{"formula": "Se (selenium)", "sg": "P3121", "case": "neutral H interstitial (H(i)), pure-element reservoirs, 27-atom supercell", "xc": "PET-MAD-S 1.6+D3(BJ) (machine-learned potential)", "remark": "doubtful: it relaxed to a cell whose proportions differ from the given one's by over 8%", "ΔE_f [eV]": 0.9}
{"formula": "InGaPAs", "sg": "P1", "case": "neutral P vacancy (VP) (site 1 of 3), pure-element reservoirs, 24-atom supercell", "xc": "r2SCAN+D3(BJ)", "remark": "doubtful: it includes the strain energy of another functional's geometry", "ΔE_f [eV]": 2.9}
{"formula": "TiCo2Mn", "sg": "Fm-3m", "case": "neutral antisite Ti on the Mn sublattice (TiMn), pure-element reservoirs, 32-atom supercell", "xc": "PET-OMat-S (machine-learned potential)", "ΔE_f [eV]": -0.5}
{"formula": "WMoSe2Te2", "sg": "P-6m2", "case": "neutral Se vacancy (VSe), pure-element reservoirs, 24-atom supercell", "xc": "r2SCAN+rVV10", "remark": "doubtful: it includes the strain energy of another functional's geometry", "ΔE_f [eV]": 3.6}
{"formula": "Sb2SeTe2", "case": "neutral Sb vacancy (VSb) (next to 3 Se and 3 Te) in a sheet, pure-element reservoirs, 35-atom supercell", "xc": "MACE-MPA-0 (machine-learned potential)", "ΔE_f [eV]": 1.0}
{"formula": "Ga2BAs3", "sg": "P3m1", "case": "neutral native B interstitial (B(i)), pure-element reservoirs, 24-atom supercell", "xc": "MACE-MPA-0 (machine-learned potential)", "ΔE_f [eV]": 1.0}
{"formula": "ordered SnS1.25Se0.75", "sg": "Cm", "case": "neutral antisite S on the Se sublattice (SSe) (site 2 of 2), pure-element reservoirs, 24-atom supercell", "xc": "MACE-MPA-0+D3(BJ) (machine-learned potential)", "ΔE_f [eV]": -0.2}
{"formula": "ordered WS1.5Se0.5", "sg": "P3m1", "case": "neutral H interstitial (H(i)), pure-element reservoirs, 24-atom supercell", "xc": "MACE-MPA-0 (machine-learned potential)", "remark": "doubtful: it includes the strain energy of another functional's geometry", "ΔE_f [eV]": 0.6}
{"formula": "SbInSeTe2", "case": "neutral antisite Te on the Se sublattice (TeSe) in a sheet, pure-element reservoirs, 35-atom supercell", "xc": "PET-OMAD-S+D3(BJ) (machine-learned potential)", "ΔE_f [eV]": 0.4}
{"formula": "Ga6P2AsSb3", "sg": "Pm", "case": "neutral antisite As on the P sublattice (AsP) (site 1 of 2), pure-element reservoirs, 24-atom supercell", "xc": "PBE+D3(BJ)", "remark": "doubtful: it includes the strain energy of another functional's geometry", "ΔE_f [eV]": 0.1}
{"formula": "PtSe2", "case": "neutral Se vacancy in a sheet, 36-atom cell, Pt-rich", "xc": "PET-MAD-S 1.6 (machine-learned potential)", "ΔE_f [eV]": 1.8}
{"formula": "KAuF4 (potassium tetrafluoroaurate)", "sg": "I4/mcm", "case": "neutral native F interstitial (F(i)), pure-element reservoirs, 24-atom supercell", "xc": "PBE", "ΔE_f [eV]": 0.4}
{"formula": "Cd3Hg3S2Se4", "sg": "P3m1", "case": "neutral Hg vacancy (VHg) (site 1 of 3), pure-element reservoirs, 36-atom supercell", "xc": "LDA", "remark": "doubtful: it includes the strain energy of another functional's geometry", "ΔE_f [eV]": 2.9}
{"formula": "ordered Ge0.5Si0.5O2", "sg": "Pc", "case": "neutral O vacancy (VO) (site 1 of 4), pure-element reservoirs, 24-atom supercell", "xc": "PBE", "ΔE_f [eV]": 2.9}
{"formula": "RuO2", "sg": "P42/mnm", "case": "neutral O vacancy, 24-atom cell, Ru-rich", "xc": "PET-MAD-S 1.6 (machine-learned potential)", "ΔE_f [eV]": 2.1}
{"formula": "Nb3CN2", "sg": "P-6m2", "case": "neutral antisite C on the N sublattice (CN), pure-element reservoirs, 24-atom supercell", "xc": "PBE", "remark": "doubtful: it includes the strain energy of another functional's geometry", "ΔE_f [eV]": 2.1}
{"formula": "defect chalcopyrite cadmium gallium selenide", "sg": "I-4", "case": "neutral Se vacancy (VSe), 35-atom supercell at +3% equibiaxial strain parallel to (001), pure elements as reservoirs", "xc": "r2SCAN", "remark": "doubtful: it includes the strain energy of another functional's geometry", "ΔE_f [eV]": 2.6}
{"formula": "Hg2ZnTeS2", "sg": "Cm", "case": "neutral antisite Hg on the Te sublattice (HgTe), pure-element reservoirs, 30-atom supercell", "xc": "r2SCAN", "remark": "doubtful", "ΔE_f [eV]": 2.3}
{"formula": "CoNi3Al4", "sg": "Im-3m", "case": "neutral Ni-on-Al antisite, 32-atom cell, from the pure elements", "xc": "PBEsol", "ΔE_f [eV]": 1.0}
{"formula": "Ga6PAs3Sb2", "sg": "Pmm2", "case": "neutral Ga vacancy (site 3 of 6), 24-atom cell, from the pure elements", "xc": "SevenNet-l3i5+D3(BJ) (machine-learned potential)", "ΔE_f [eV]": 2.5}
{"formula": "YTi2Ga4", "sg": "I4/mmm", "case": "neutral Ga vacancy, 28-atom cell, from the pure elements", "xc": "r2SCAN+rVV10", "remark": "doubtful: it includes the strain energy of another functional's geometry", "ΔE_f [eV]": 2.2}
{"formula": "CdSc2O4", "sg": "Fd-3m", "case": "neutral antisite Sc on the Cd sublattice (ScCd), pure-element reservoirs, 28-atom supercell", "xc": "LDA", "remark": "doubtful: it includes the strain energy of another functional's geometry", "ΔE_f [eV]": -3.9}
{"formula": "chalcopyrite MgSiP2", "sg": "I-42d", "case": "neutral Si vacancy, 32-atom cell, from the pure elements", "xc": "PBEsol+D3", "remark": "doubtful: it includes the strain energy of another functional's geometry", "ΔE_f [eV]": 4.0}
{"formula": "Ge3Si2C3", "sg": "P3m1", "case": "neutral antisite Ge on the Si sublattice (GeSi) (site 1 of 2), pure-element reservoirs, 32-atom supercell", "xc": "PBE+D3(BJ)", "remark": "doubtful: it includes the strain energy of another functional's geometry", "ΔE_f [eV]": 0.8}